First-principles data

Task: estimate the r2SCAN result for the (100) surface of CdSbP (C2) (8.8 Å film).
Answer: electron affinity 4.24 eV

Q: What does PBEsol give for a (001) film of YAgS2 (about 12 Å thick (on the ordered crystal's own axes), with Te for the outermost S)?
A: The electron affinity is 3.99 eV.

Task: estimate the TASK result for ZrPbO4 (110) (I41md, #109) (thickness t = 9.8 Å).
Answer: electron affinity 5.69 eV

Q: What does r2SCAN give for strontium molybdate (100) (Cmcm, #63) (thickness t = 7.6 Å)?
A: The electron affinity is 3.22 eV.

Task: estimate the PBEsol result for the (100) surface of Cs3ReO4 (I-42m) (10.1 Å film).
Answer: electron affinity 2.25 eV

Task: estimate the vdW-DF3-opt1 result for Pb5S4Te (100) (Immm, #71) (thickness t = 8.5 Å).
Answer: electron affinity 3.72 eV

Task: estimate the HSE06 result for zincblende beryllium polonide (110) (thickness t = 12.3 Å).
Answer: electron affinity 3.15 eV

Q: What does LDA give for the (010) surface of CaH2F4 (Fddd) (12.6 Å film)?
A: The electron affinity is 1.91 eV.